DFT results

Formula  Space group  Case  Theory  Remark  Principal ¹⁷⁷Hf hyperfine value (smallest in size) [MHz]  Principal ¹⁷⁷Hf hyperfine value (middle in size) [MHz]  Principal ¹⁷⁷Hf hyperfine value (largest in size) [MHz]
o-HfO2  Pca21, no. 29  Ti-F pair (Ti_Hf–F_O), charge 0, spin 1/2, on the O site with 3 Hf at a mean 2.10 Å, about C1 symmetry, nucleus: Hf with 7 O at 2.04 to 2.24 Å, 3.9 Å from the atom with the most spin  DFT-HSE06  hardly checked against measurements for such a metal; the electron may be partly the host's own; the isotropic part lacks core polarization  3.17  3.24  4.03